Calculated properties

| Formula | System | Method | Remark | Result |
|---|---|---|---|---|
| SiO₂/Si₀.₇₅Ge₀.₂₅(110) strained to Si | Si dangling bond (backed by three Si, a centre of the Pb family) near the interface, 0.7 Å into the Si0.75Ge0.25 from interface 2, total charge 0, reaction: Si• + H2 → Si-H + H | LC-ωPBE + transition-state theory with a kT/h prefactor | one path at one site in one model; the released atom ends up bonded, not free; the same calculation in HSE06 missed its lab check | log₁₀ of the forward reaction rate (s⁻¹) including zero-point energy at 125 °C 1.1; log₁₀ of the forward reaction rate (s⁻¹) including zero-point energy at 400 °C 6.2; log10 of the ZPE-corrected reverse rate constant in s⁻¹ at 125 °C 8.0; log10 of the ZPE-corrected reverse rate constant in s⁻¹ at 400 °C 10.2 |
| V_N near the Al₂O₃/GaN(0001) interface | 4.1 Å into the GaN from interface 1, the Ga face, (0001), of GaN against Al2O3, total charge +2, reaction: H in the N vacancy → the vacancy + H on a nearby anion | HISS + transition-state theory with a kT/h prefactor | one path at one site in one model; not checked against measurements | log₁₀ of the forward reaction rate (s⁻¹) including zero-point energy at 125 °C -20.0; log₁₀ of the forward reaction rate (s⁻¹) including zero-point energy at 400 °C -6.3 |